According to r2SCAN, orthorhombic lithium zinc hydride (Li2ZnH4) in #62 has a formation energy of -0.28 eV per atom. According to r²SCAN+rVV10, Ba4SbOTe in Cmcm has a plasma frequency of 2.02 eV, a root-mean-square Fermi velocity of 2.81 ×10⁵ m/s, a ρλ of 36.2 ×10⁻¹⁶ Ω m², a minimum unscreened plasma frequency of 1.42 eV, a plasma frequency along the direction where it is highest of 2.34 eV and a best-axis ρλ of 28.7 ×10⁻¹⁶ Ω m². At the r2SCAN level, VFe11Si4 in R-3m shows a Fe–Si nearest-neighbor distance of 2.38 Å, a d_NN(Fe–Fe) of 2.41 Å and a V–Fe nearest-neighbor distance of 2.42 Å. According to r²SCAN+U, orthorhombic sodium iron chloride (Na2FeCl4) in #55 has an average Bader volume per Na atom of 9.5 Å³, an average Bader volume per Fe atom of 11.3 Å³ and an average Bader volume per Cl atom of 30.5 Å³. According to r2SCAN, Cs2ThF6 in Immm has an average Bader volume per Cs atom of 35.4 Å³, an average Bader volume per Th atom of 17.5 Å³ and an average Bader volume per F atom of 16.3 Å³. According to r2SCAN, hexagonal Sr2Mg17 intermetallic in #194 has a bulk modulus of 34 GPa. According to r2SCAN, Rh3In2S2 in R-3m has an interband contribution to ε_2 at 0.5 eV of 13, an interband contribution to ε_2 at 0.75 eV of 10, an interband contribution to ε_2 at 1 eV of 22, an interband contribution to ε_2 at 1.25 eV of 26, an interband contribution to ε_2 at 1.5 eV of 20 and an interband contribution to ε_2 at 2 eV of 16. At the r²SCAN+rVV10 level, monoclinic Br7TeTl3 in #8 shows a calculated E_gap of 1.85 eV. At the r²SCAN+U level, orthorhombic copper zinc tin oxide (CuZnSnO4) in #74 shows a site-averaged Cu spin moment (incl. induced contributions) of 1 Bohr magnetons. According to r2SCAN, trigonal ordered Cs1.5Na0.5ZnH4 in #164 has an effective mass of electrons of 0.53 m₀. According to r2SCAN, rhombohedral Mg2AgAu4Sn intermetallic in #166 has a Re(ε) at 633 nm of -23 and an imaginary permittivity ε″ at 633 nm of 25. At the r2SCAN level, monoclinic AuIn8Sn2 intermetallic in #12 shows an average Bader volume per Au atom of 26.7 Å³, an average Bader volume per In atom of 25.7 Å³ and an average Bader volume per Sn atom of 29.5 Å³. At the r²SCAN+rVV10 level, orthorhombic C12H12NaO12Tb in #20 shows a mean atoms-in-molecules (AIM) charge on Na of 0.91 e, a mean atoms-in-molecules (AIM) charge on Tb of 2.30 e, a mean atoms-in-molecules (AIM) charge on H of 0.36 e, a mean atoms-in-molecules (AIM) charge on C of 0.64 e and a mean atoms-in-molecules (AIM) charge on O of -1.27 e. At the r2SCAN level, YPd2Ge in Pnma shows a bare Drude plasma energy of 2.38 eV, a lowest of the three principal unscreened plasma energies of 1.94 eV, a lowest plasmon energy of 13.24 eV, a total solar absorptance of an opaque surface of 46 %, a VLT (10 nm film) of 24 % and a hyperbolic window width of 0.00 eV. At the r2SCAN level, BaLa2MnN4 in Cmcm shows a magnetic moment per atom of 0.00 μ_B/atom. According to r2SCAN, trigonal O6SrTeV in #163 has a bulk modulus of 104 GPa.